Simulation summary

1. CsRbZrF6 [P3m1]: PET-MAD-S 1.6 (machine-learned potential) Voigt–Reuss–Hill shear modulus 13.40 GPa, Young's modulus E in the Hill approximation 34.59 GPa, frequency of the highest optical mode at Γ in the computed cell 561.1 cm^-1, Cs₂ZrF₆–Rb₂ZrF₆ mixing energy (P3̄m1 endmembers as reference) 6.797 meV atom⁻¹, ν_VRH 0.291, polycrystalline longitudinal elastic wave velocity vl 3.276 km/s
2. Y₄TaSbNb₂O₁₆ [C2]: SevenNet-0 (machine-learned potential) Voigt–Reuss–Hill shear modulus 57.62 GPa, Young's modulus E in the Hill approximation 151.8 GPa, frequency of the highest optical mode at Γ in the computed cell 782.6 cm^-1, Y₂TaNbO₈–Y₂SbNbO₈ mixing energy (C2 endmembers as reference) -0.490 meV atom⁻¹, ν_VRH 0.317, polycrystalline longitudinal elastic wave velocity vl 5.993 km/s
3. ordered TaAs₀.₅P₀.₅ [Pc]: GGA-PBE Voigt–Reuss–Hill shear modulus 111.0 GPa, Young's modulus E in the Hill approximation 278.7 GPa, TaAs–TaP mixing energy (I41md endmembers as reference) 19.34 meV atom⁻¹, ν_VRH 0.255, polycrystalline longitudinal elastic wave velocity vl 5.394 km/s, transverse sound velocity vt of the polycrystalline aggregate 3.093 km/s
4. W₂Ta₂C₃N [Fmm2]: MACE-MPA-0 (machine-learned potential) Voigt–Reuss–Hill shear modulus 143.2 GPa, Young's modulus E in the Hill approximation 379.4 GPa, frequency of the highest optical mode at Γ in the computed cell 554.2 cm^-1, TaWN₂–TaWC₂ mixing energy (Pmm2 endmembers as reference) 2.995 meV atom⁻¹
5. PbInI₃ [Cmcm]: PET-OMAD-S (machine-learned potential) Voigt–Reuss–Hill shear modulus 5.70 GPa, Young's modulus E in the Hill approximation 15.55 GPa, frequency of the highest optical mode at Γ in the computed cell 101.5 cm^-1, ν_VRH 0.363, polycrystalline longitudinal elastic wave velocity vl 2.109 km/s, transverse sound velocity vt of the polycrystalline aggregate 0.978 km/s
6. Bi₂Sb₂Se₃TeS₂ [Pm]: PET-MAD-S 1.6+D3(BJ) (machine-learned potential) Voigt–Reuss–Hill shear modulus 18.44 GPa, Young's modulus E in the Hill approximation 46.92 GPa, frequency of the highest optical mode at Γ in the computed cell 254.7 cm^-1, Bi₂Sb₂Se₃Te₃–Bi₂Sb₂Se₃S₃ mixing energy (R3m endmembers as reference) 4.742 meV atom⁻¹, ν_VRH 0.272
7. Fe2Pt3Ni3 [Pmm2]: PET-OMat-S (machine-learned potential) Voigt–Reuss–Hill shear modulus 85.15 GPa, Young's modulus E in the Hill approximation 213.4 GPa, ν_VRH 0.253
8. TiZrSrBaO₆ [Pmmm]: rigid-ion Morse (force field) Voigt–Reuss–Hill shear modulus 95.28 GPa, Young's modulus E in the Hill approximation 241.3 GPa, frequency of the highest optical mode at Γ in the computed cell 900.8 cm^-1